Crystal & Space group & System & Functional & Remark & Result \\
\hline
RbAgSiF6 & P312 & neutral O interstitial, 27-atom cell & DFT (r2SCAN) & - & computed widest gap near the Fermi level 2.951 eV; computed gap between filled and empty levels 0.000 eV \\
TiIrCoAl (110) surface & No. 99 & 4.3 Å thin film & hybrid DFT (HSE06) & doubtful: it includes the strain energy of another functional's geometry & surface energy 2.0 J/m² \\
Ag3In2Sn2 & No. 12 & - & OFR2 & - & density of states within about 0.2 eV of the Fermi level 0.334 states/eV per atom \\
In7AlSb8 & No. 38 & neutral Al_i defect, periodic cell with 32 atoms & hybrid DFT (HSE06) & - & computed widest gap near the Fermi level 0.378 eV; computed gap between filled and empty levels 0.000 eV \\
BaSnS3 (001) surface & No. 62 & 21.8 Å thin film & MS0 & - & ionization energy 5.0 eV \\
Mg3BN3 & No. 194 & - & B1WC & - & computed widest gap near the Fermi level 2.485 eV; computed gap between filled and empty levels 2.485 eV \\
Zn6Te5Se & No. 23 & - & SevenNet-l3i5 (machine-learned potential) & - & formation energy -0.4 eV per atom \\
HfTiN2 & No. 160 & neutral B_i defect, 28-atom supercell, referenced to the pure elements & r2SCAN+SOC & doubtful: it includes the strain energy of another functional's geometry & formation energy 1.7 eV \\